Calculated properties

Task: estimate the r2SCAN result for BBeCNi2Zr [I4mm].
Answer: ΔHf -0.41 eV/atom

Task: estimate the r²SCAN+rVV10 result for Pd2Ta [Immm].
Answer: ΔHf -0.47 eV/atom

Task: estimate the r²SCAN+rVV10 result for B3Be2LaO8 [P1].
Answer: ΔHf -2.99 eV/atom

Q: What does HSE06 give for O8Sb2Te [P21/c]?
A: The ΔHf is -1.07 eV/atom.

Q: What does r²SCAN+rVV10 give for CdCs2GeTe4 [Fddd]?
A: The ΔHf is -0.71 eV/atom.

Q: What does r²SCAN+rVV10 give for Bi4Pd [Im-3m]?
A: The ΔHf is 0.06 eV/atom.

Task: estimate the r²SCAN+U result for Cu2H12N4O4S [I-4].
Answer: ΔHf -0.67 eV/atom

Q: What does HSE06 give for AlRu4SiTaTi [P4/mmm]?
A: The ΔHf is -1.06 eV/atom.